crystal; case; theory; remark; result
aminated monoclinic HfO₂(001) surface with 3.8 NH₂ and 3.8 OH groups per nm² (all in bridging sites); reaction HfCl4 → HfCl3* + Cl*, simulation cell cross-section 1.06 nm²; ωB97M-V//r²SCAN+rVV10; "not checked against measurements; the slab has a lower form"; energy change of reaction from isolated reactants to adsorbed products -1.98 eV
clean Cu(110) surface; "reaction Ru(EtCp)2 → C14H17Ru* + H* (by C-H scission; Ru(EtCp)2 = bis(ethylcyclopentadienyl)ruthenium), lateral cell area 1.08 nm², under 10 Pa of gas"; transition-state theory on r²SCAN+rVV10; "this method missed its lab check on sticking probabilities; assumes that the H is carried off; crowded by its periodic images"; "log10 of the site-normalized net reaction rate in s⁻¹ at 150 °C, with competing channels neglected 3.6; log10 of the site-normalized net reaction rate in s⁻¹ at 250 °C, with competing channels neglected 4.0; log10 of the site-normalized net reaction rate in s⁻¹ at 350 °C, with competing channels neglected 3.6; log10 of the site-normalized net reaction rate in s⁻¹ at 450 °C, with competing channels neglected 3.2"
clean Ru(101̄0) surface; reaction MoOCl4 → MoOCl3* + Cl*, simulation cell cross-section 0.92 nm²; RPBE//r²SCAN+rVV10; "r2SCAN+rVV10 missed its lab check on barriers; a bond of the adsorbed molecule is much longer than in the gas; its electronic state is in doubt; other bonds change too; r2SCAN+rVV10's magnetism here may be an artefact"; ΔE‡ (from the adsorbed state) 0.13 eV
bare TiSi₂(001) in the C54 phase; "reaction Hf(NMe2)4 → C8H23HfN4* + H* (by C-H scission; Hf(NMe2)4 = tetrakis(dimethylamido)hafnium) at a full inhibitor layer of (dimethylamino)trimethylsilane (bound by SiMe3(NMe2) → SiC3H9* + C2H6N*; 1.3 per nm²), lateral cell area 1.57 nm², under 10 Pa of gas"; transition-state theory on optB88-vdW//r²SCAN+rVV10; "not checked against measurements; assumes that the H is carried off; the slab has a lower form; with estimated vibrations"; "log10 of the site-normalized net reaction rate in s⁻¹ at 150 °C, with competing channels neglected -8.3; log10 of the site-normalized net reaction rate in s⁻¹ at 250 °C, with competing channels neglected -8.1; log10 of the site-normalized net reaction rate in s⁻¹ at 350 °C, with competing channels neglected -7.9"
clean Co(0001) surface; reaction HfCp2Cl2 → Hf(C5H5)2Cl* + Cl* (HfCp2Cl2 = dichlorobis(cyclopentadienyl)hafnium), lateral cell area 0.84 nm², under 10 Pa of gas; transition-state theory on optB88-vdW//r²SCAN+rVV10; "r2SCAN+rVV10 missed its lab check on sticking probabilities; a higher saddle may lie on the way; crowded by its periodic images; the adsorbed molecule has a nearly broken bond; the product can fall back, so it assumes a further step that takes 1 s"; "log10 of the site-normalized net reaction rate in s⁻¹ at 150 °C, with competing channels neglected 2.5; log10 of the site-normalized net reaction rate in s⁻¹ at 250 °C, with competing channels neglected 2.0; log10 of the site-normalized net reaction rate in s⁻¹ at 350 °C, with competing channels neglected 0.6; log10 of the site-normalized net reaction rate in s⁻¹ at 450 °C, with competing channels neglected -1.3"
bare Mo(110); "reaction Si(NCO)4 → Si(NCO)3* + NCO* at a full inhibitor layer of (dimethylamino)trimethylsilane (bound by SiMe3(NMe2) → SiC5H14N* + ½ H2; 2.0 per nm²), less one molecule per cell,, 1.54 nm² cell"; r²SCAN+rVV10; not checked against measurements; energy change of reaction from isolated reactants to adsorbed products -4.91 eV
amorphous Si3N4 with 4.3 NH2 and 4.3 NH per nm², carrying the product of N-H* + MoO2(acac)2 → N-MoO2(acac)* + Hacac; H2 adsorbed, 2.33 nm² cell; transition-state theory on r²SCAN+rVV10; "not checked against measurements; one patch of a glass that a learned potential made; the precursor's own reaction is doubtful; the reference surface relaxed to a lower form; the slab has a lower form"; "log10 of the pre-exponential factor for molecular desorption in s⁻¹ at 250 °C 12.4; log10 of the rate coefficient for molecular desorption in s⁻¹ at 150 °C 12.7; log10 of the rate coefficient for molecular desorption in s⁻¹ at 250 °C 12.6; log10 of the rate coefficient for molecular desorption in s⁻¹ at 350 °C 12.6; log10 of the rate coefficient for molecular desorption in s⁻¹ at 450 °C 12.5"
disordered RuO₂ layer on Ru(0001), with 3.8 OH per nm² (a model of ruthenium's native oxide); "reaction C4H12NSi* + H2 → C4H13NSi + H* at a full inhibitor layer of bis(dimethylamino)dimethylsilane (bound by SiMe2(NMe2)2 + H* → SiC4H12N* + C2H7N; 1.9 per nm²), simulation cell cross-section 1.57 nm²"; optB88-vdW//r²SCAN+rVV10; "r2SCAN+rVV10 missed its lab check on layers' densities and losses; its electronic state is in doubt; one patch of a glass that a learned potential made; the reference surface relaxed to a lower form"; "ΔE‡ (from the adsorbed state) 2.13 eV; apparent activation energy relative to the separated reactants 2.05 eV; energy change of reaction from isolated reactants to adsorbed products 0.53 eV; reaction energy including product desorption, relative to the separated reactants 2.59 eV; reaction energy from the separated reactants to the separated products, with the surface annealed 2.27 eV; product desorption energy 2.05 eV"